crystal	case	functional	remark	In 1s binding energy shift in the initial-state approximation, relative to the In mean in the pristine film [eV]	initial-state indium 1s core-electron binding energy minus that of the same atom without the defect [eV]
amorphous oxide with a metal composition of In:Ga:Zn = 2:1:3	In atom (with a share of the trapped electrons; neighbours O at 2.06, 2.09, 2.14 and 2.24 Å; nearest metal Zn at 3.13 Å; 2.09 Å from the defect) at an O vacancy (charge 0; the missing O was bonded to 3 In and 1 Zn; nearest metals Zn at 1.9 Å, In at 1.9 Å, In at 2.1 Å, In at 2.3 Å and Ga at 3.3 Å)	r²SCAN	not checked against measurements; a learned potential made the glass; with the core hole its sign may differ	0.48	0.33